* Mg3ZnSi4As8 (P1): PET-MAD-S 1.6 (machine-learned potential) E_form -0.36 eV per atom
* Ag2Rh3Zn (P4/mmm), on the lattice of Ag2Cu3Zn: DFT-HSE06 net spin moment 0.38 Bohr magnetons per atom
* In2Ga2AlSb5 (I-4m2): DFT-PBEsol softest optical mode frequency at q = 0 (negative if unstable) 35.48 1/cm
* AgPdP (F-43m): DFT-PBEsol elastic stiffness c44 32.23 GPa, ħω_p (directional average) 6.883 eV, mean ρ_0 × λ over crystal directions 7.735 10⁻¹⁶ Ω m², polycrystalline Poisson's ratio ν (Hill average) 0.380, longitudinal sound speed in the polycrystalline material 4.715 km/s, S-wave velocity of the polycrystalline material 2.078 km/s
* ordered InAs0.25Sb0.75 (Pmm2): DFT-HSE06 E_form -0.25 eV per atom
* Nb4B2SnTe (P-6m2): DFT-PBEsol bulk elastic modulus 161 GPa
* ZnSc2GeN4 (Pm): DFT-PBEsol G_Hill 49.66 GPa, E_Hill 133.6 GPa, polycrystalline Poisson's ratio ν (Hill average) 0.346, longitudinal sound speed in the polycrystalline material 6.766 km/s, S-wave velocity of the polycrystalline material 3.286 km/s
* MnCr7 (I4/mmm): PET-OMat-S (machine-learned potential) (remark: without LO-TO splitting) highest optical phonon frequency at Γ 321 1/cm